First-principles data

When tetragonal Mn2FeZn (P4/mmm) is calculated with HISS (remark: doubtful: it relaxed to a cell whose proportions differ from the given one's by over 8%), the minimum optical phonon frequency ω_min at the Γ point (imaginary modes negative) is 137.7 1/cm.

We ran GGA-PBEsol on HgI3 (C2) (remark: doubtful) and found that its length of lattice vector c is 9.194 Å.

When PbSnS2 (R-3m) (+1% biaxial strain in the (0001) plane) is calculated with CHGNet 0.3.0 (machine-learned potential), the E_strain is 0.318 meV per atom and the ⟨σ_∥⟩ (tension positive) is 0.204 GPa.

We ran HSE on rhombohedral Hf2GaO (R3m) (remark: without LO-TO splitting) and found that its top zone-centre optical mode is 445 1/cm.

When monoclinic Mg2TiPb (C2/m) is calculated with r2SCAN+SOC, the calculated E_g is 0.00 eV.

We ran PBEsol+DMFT on orthorhombic La2NiSb (Amm2) (lattice parameters set to Sc2NiSb values) and found that its largest persistent d-electron local moment in the paramagnet is 0.040 Bohr magnetons, its largest instantaneous d-shell magnetic moment is 0.981 Bohr magnetons and its ratio of the quasiparticle effective mass to the band mass is 1.049.

When orthorhombic Mn4Fe2Si3Ge3 (Imm2) is calculated with r²SCAN, the average distance from Si to its 6 nearest neighbors is 2.463 Å.

We ran r²SCAN on BeOsPb (I4mm) and found that its ΔE_f is 0.33 eV per atom.